## amine-functionalized monoclinic HfO2(001) (3.8 bridging NH2 per nm², 3.8 bridging OH per nm²), band of the Hf-N stretch of NH bonded to three Hf (mixed with the bend of NH bonded to three Hf; the higher in wavenumber of 2 such; one mode per cell) at the reacting site after the step N-H* + HfCl4 → N-HfCl3* + HCl, in-plane cell area of 1.1 nm²
DFT-PBEsol results
remark: the product may have lower forms
mean bond distance of the stretching bonds: 2.074 Å

## Ge(100)-(2×1) with 0.5 ML OH and 0.5 ML H (one of each on every dimer, OH all on one side of the row), band of the Hf-O stretch of O bonded to Ge and Hf (mixed with the motion of the slab's own bonds; Ge-O stretch of O bonded to Ge and Hf; 2 modes per cell) at the reacting site after the step O-H* + Hf(NEtMe)4 → O-Hf(NEtMe)3* + HNEtMe, in-plane cell area of 1.3 nm²
r2SCAN+rVV10 results
remark: the product may have lower forms
mean bond distance of the stretching bonds: 1.952 Å
longitudinal Cartesian force constant between the bonded atoms: 18.9 eV/Å²
relative contribution of the named vibration to the band: 19 %

## Si(111) with each topmost Si atom capped by a single Cl, band of the Si-Cl stretch of Cl bonded to Si (one mode per cell), in-plane cell area of 1.2 nm²
DFT-PBEsol results
mean bond distance of the stretching bonds: 2.065 Å

## OH-terminated α-cristobalite SiO2(101) with 4.9 single Si-OH groups per nm², band of the Si-O stretch of OH bonded to Si (mixed with the motion of the slab's own bonds; 2 modes per cell) at the reacting site after the step O-H* + Si(nPr)Cl3 → O-Si(nPr)Cl2* + HCl, in-plane cell area of 1.6 nm²
r2SCAN+rVV10 results
remark: the product may have lower forms
mean bond distance of the stretching bonds: 1.618 Å
longitudinal Cartesian force constant between the bonded atoms: 28.2 eV/Å²
relative contribution of the named vibration to the band: 80 %

## Ir(111) surface with a (2×2) overlayer of O in fcc hollows at 0.25 ML coverage, band of the C-C stretch of CH bonded to two C and Ru (the lower in wavenumber of 2 such; one mode per cell) at the reacting site after the step RuCp2 → Ru(C5H5)* + C5H5*, in-plane cell area of 1.0 nm²
rev-vdW-DF2 results
remark: the product may have lower forms
mean bond distance of the stretching bonds: 1.434 Å

## pristine Mo(110) slab, band of the antisymmetric C-H stretch of CH3 bonded to three Mo (one mode per cell) at the reacting site after the step OMe* → O* + CH3* (earlier: OMe is adsorbed alone), in-plane cell area of 1.1 nm²
DFT-PBEsol results
remark: the product may have lower forms
mean bond distance of the stretching bonds: 1.144 Å

## hydroxylated α-Al2O3(0001) with a bridging OH density of 15.3 nm⁻², band of the O-H stretch of weakly hydrogen-bonded OH bonded to two Al (the lower in wavenumber of 2 such; one mode per cell) at the reacting site before the step O-SiMe3* + ZnEt2 → O-ZnEt* + SiMe3Et (earlier: SiMe3(NMe2) binds at O-H and loses NMe2 as HNMe2), in-plane cell area of 1.4 nm²
r2SCAN+rVV10 results
mean bond distance of the stretching bonds: 0.957 Å
longitudinal Cartesian force constant between the bonded atoms: 50.4 eV/Å²
length of the H···C hydrogen bond: 2.28 Å

## β-Si3N4(0001) surface terminated with 6.0 NH2 and 6.0 NH per nm², band of the antisymmetric C-H stretch of CH3 bonded to N (the higher in wavenumber of 2 such; 2 modes per cell) at the reacting site after the step N-Hf(NH2)(NMe2)2* + NH3 → N-Hf(NH2)2(NMe2)* + HNMe2 (earlier: Hf(NMe2)4 binds at N-H and loses NMe2 as HNMe2, then NH3 replaces the grafted group's NMe2 with NH2, releasing HNMe2), in-plane cell area of 1.5 nm²
rev-vdW-DF2 results
remark: the product may have lower forms
mean bond distance of the stretching bonds: 1.103 Å

## amorphous InGaZnO4 with 6.9 OH per nm², band of the antisymmetric Si-O stretch of O bonded to Ga and Si (mixed with the Ga-O stretch of O bonded to Ga and Si; one mode per cell) at the reacting site after the step O-H* + O-SiH2(NEt2)* → (O)2SiH2* + HNEt2 (earlier: SiH2(NEt2)2 binds at O-H and loses NEt2 as HNEt2), 1.2 nm² cell
r2SCAN+rVV10 results
remark: one small patch, and a learned potential made the glass; the product may have lower forms
mean bond distance of the stretching bonds: 1.630 Å
longitudinal Cartesian force constant between the bonded atoms: 26.1 eV/Å²
relative contribution of the named vibration to the band: 56 %

## anatase-phase TiO2(001) with 4.7 monodentate OH per nm², band of the O-H stretch of hydrogen-bonded OH bonded to Ti (the higher in wavenumber of 2 such; one mode per cell), in-plane cell area of 1.3 nm²
rev-vdW-DF2 results
remark: the real surface's full reconstruction is left out
mean bond distance of the stretching bonds: 1.011 Å

## Ru(0001), with a quarter layer of O in hcp hollows (2×2), band of the C-C stretch of CH bonded to two C and Pt (mixed with the bend of CH bonded to two C and Pt; the 2nd highest in wavenumber of 3 such; 2 modes per cell) at the reacting site after the step Pt(MeCp)Me3 → Pt(MeCp)Me2* + Me*, in-plane cell area of 1.0 nm²
r2SCAN+rVV10 results
remark: the product may have lower forms
mean bond distance of the stretching bonds: 1.424 Å
longitudinal Cartesian force constant between the bonded atoms: 27.2 eV/Å²
relative contribution of the named vibration to the band: 75 %

## AlN(10-10) fully covered with Al–NH2 and N–H groups (one adsorbate per top-layer Al or N), band of the Al-N stretch of NH2 bonded to Al (one mode per cell), in-plane cell area of 0.9 nm²
rev-vdW-DF2 results
mean bond distance of the stretching bonds: 1.844 Å

## GaAs(110) fully covered with Ga–OH and As–H groups (one adsorbate per top-layer Ga or As), band of the O-H stretch of OH bonded to Ga (5 modes per cell) at the reacting site before the step O-H* + MoO2Cl2 → O-MoO2Cl* + HCl, in-plane cell area of 1.4 nm²
DFT-PBEsol results
mean bond distance of the stretching bonds: 0.974 Å